Pt2HfO6 (P-31m) by DFT (r2SCAN) → average electron effective mass 1.00 m_e
Cu2CdSnTe3S (Cm) by r2SCAN+rVV10 → EFG Vzz (Sn) 3.73 ×10²¹ V/m², asymmetry parameter of the electric field gradient at Sn 0.02, EFG Vzz (S) 8.92 ×10²¹ V/m², asymmetry parameter of the electric field gradient at S 0.19, magnitude of the S quadrupole coupling constant 15.0 MHz, highest zero-field quadrupole resonance frequency of the S nuclei 7.53 MHz
Ba2CaAg3Bi4 (P-4m2) by r2SCAN+rVV10 → elastic constant C11 71.7 GPa, elastic constant C12 35.2 GPa, elastic constant C13 32.6 GPa, elastic constant C33 72.0 GPa, elastic constant C44 22.8 GPa, elastic constant C66 19.4 GPa
NaLi2AlH6 (R3) by DFT (r2SCAN) → ΔE_hull 21 meV per atom, cohesive energy per atom 2.48 eV per atom, mass density 1.23 g/cm^3
Y3Fe8Co (R-3m) by DFT (r2SCAN) → formation enthalpy -0.03 eV per atom
CrPd5Ag2 (I4/mmm) by DFT (r2SCAN) → EFG Vzz (Cr) 1.26 ×10²¹ V/m², asymmetry parameter of the electric field gradient at Cr 0.47, magnitude of the Cr quadrupole coupling constant 4.55 MHz, highest zero-field quadrupole resonance frequency of the Cr nuclei 2.36 MHz, EFG Vzz (Ag) -1.42 ×10²¹ V/m², asymmetry parameter of the electric field gradient at Ag 0.03
ordered HgTe0.5S0.5 (I-42d) by r2SCAN+rVV10 → avg. Bader vol. (Hg) 27.4 Å3, avg. Bader vol. (Te) 38.1 Å3, avg. Bader vol. (S) 26.5 Å3
MgCoSn (Pnma) by DFT (r2SCAN) → elastic constant C44 42.9 GPa, elastic constant C55 53.3 GPa, elastic constant C66 46.9 GPa